Computed values

| Compound | Case | Theory | Remark | E⊥ in the film (normal to the film plane, negative if opposing P) [MV/cm] |
|---|---|---|---|---|
| short-circuited Mo(110)/Hf0.5Zr0.5O2(001)/Mo(110) capacitor with a polar Pca2_1 film | 8 cation planes thick, ordered alloy, bcc Mo strained to fit the film, abrupt single-domain model, polarization counted from cubic fluorite, with V in place of all the outermost cations and 1/2 O added for each outermost cation at its top interface, polarized toward the top interface | r2SCAN+rVV10 | not checked against measurements; sensitive to spin | 3.6 |
| (0001)-oriented wurtzite Ga0.67Sc0.33N between short-circuited carbon-terminated TaC(111) electrodes | 8-cation-layer film, minority cations ordered in zigzag chains, NaCl-type TaC electrodes strained to the film's lattice, monodomain, sharp interfaces | LDA on r2SCAN+rVV10 geometries | not checked against measurements | 1.5 |
| wurtzite Zn0.67Mg0.33O(0001) sandwiched between short-circuited W-terminated WN(0001) electrodes | 8 cation planes thick, ordered alloy with zigzag chains of the rarer cation, NiAs-type WN strained to fit the film, single domain | RPBE on r2SCAN+rVV10 geometries | not checked against measurements; an interface reacted; carriers spilled into the film in r2SCAN+rVV10, so barriers and fields reflect a pinned band edge, not the interface | -0.9 |
| metal-ferroelectric-metal stack of (111)-oriented Pca2_1 Hf0.5Zr0.5O2 and Rh(111) electrodes at zero bias | 6 cation planes thick, ordered alloy, fcc Rh strained to fit the film, abrupt single-domain model, polarization counted from cubic fluorite, with 1 O added for each outermost cation at its top interface, polarized toward the top interface | TASK on r2SCAN+rVV10 geometries | not checked against measurements | 6.2 |
| a shorted capacitor of polar (Pca21) Hf0.5Zr0.5O2 (001) on Ti-ended TiN(111) and under Ir(111) | 8 cation planes thick, ordered alloy, rock-salt TiN and fcc Ir strained to fit the film, abrupt single-domain model, polarization counted from cubic fluorite, polarized away from the top interface | LDA on r2SCAN+rVV10 geometries | not checked against measurements; the top electrode is strained by up to 6.9%; the film became distorted at an interface | -8.0 |
| a shorted capacitor of polar (Pca21) HfO2 (001) between Ti-ended TiN(111) electrodes | 8 cation planes thick, rock-salt TiN strained to fit the film, abrupt single-domain model, polarization counted from cubic fluorite, with 1/2 O removed for each outermost cation at its top interface, polarized away from the top interface | PBEsol on r2SCAN+rVV10 geometries | not checked against measurements | 0.4 |
| shorted FeCAP made of (001)-oriented Pca21 Hf0.5Zr0.5O2 and (100)-oriented, oxygen-terminated RuO2 electrodes | 8 cation planes thick, ordered alloy, rutile RuO2 strained to fit the film, abrupt single-domain model, polarization counted from cubic fluorite, with 1/2 O removed and 1/2 F added for each outermost cation at its top interface, polarized away from the top interface | RPBE on r2SCAN+rVV10 geometries | not checked against measurements; sensitive to spin | -5.9 |
| metal-ferroelectric-metal stack of (111)-oriented Pca2_1 Hf0.5Zr0.5O2 and Pt(111) electrodes at zero bias | 6 cation planes thick, ordered alloy, fcc Pt strained to fit the film, abrupt single-domain model, polarization counted from cubic fluorite, with 1/2 O added for each outermost cation at its top interface, polarized toward the top interface | LDA on r2SCAN+rVV10 geometries | not checked against measurements; an electrode reconstructed; the film became distorted at an interface | 5.8 |